Calculated properties

According to rev-vdW-DF2, the band of the Si-O stretch of OH bonded to Si (mixed with the motion of the slab's own bonds; the higher in wavenumber of 2 such; one mode per cell) at the reacting site before the step O-H* + Si2Cl6 → O-Si(SiCl3)Cl2* + HCl (SiCl3 = trichlorosilyl) on amorphous SiO2 with 4.1 OH per nm² (1.5 nm² cell) (remark: such values missed their lab check in r2SCAN+rVV10; one small patch, and a learned potential made the glass) has a harmonic frequency of 933 cm^-1.
According to rev-vdW-DF2, the band of the skeletal bend at CH2 bonded to C and N (one mode per cell) at the reacting site after the step Hf(NEtMe)4 → Hf(NEtMe)3* + NEtMe* on bare buckled-dimer Si(100)-p(2×2) surface (A_cell = 1.2 nm²) (remark: the product may have lower forms) has a harmonic frequency of 299 cm^-1.
According to PBEsol at r²SCAN's lattice, the barium–hydrogen complex (Ba_Hf–H_i) in monoclinic hafnium oxide in P2_1/c (charge -1, C1 symmetry, local vibrational mode: the highest of 2, mainly a stretch of O-H) has a harmonic vibrational frequency of 3327 cm^-1.
At the PBEsol level, the band of the scissor of NH2 bonded to Si (one mode per cell) at the reacting site after the step N-H* + SiMe3Cl → N-SiMe3* + HCl on β-Si3N4(0001) with surface densities of 6.0 nm⁻² for NH2 and 6.0 nm⁻² for NH (A_cell = 1.5 nm²) (remark: such values missed their lab check in r2SCAN+rVV10; the product may have lower forms) shows a harmonic frequency of 1440 cm^-1.